Computed values

OsAsSe (P21/c); DFT-r2SCAN; hole mass (harmonic mean over directions) 1.222 m_e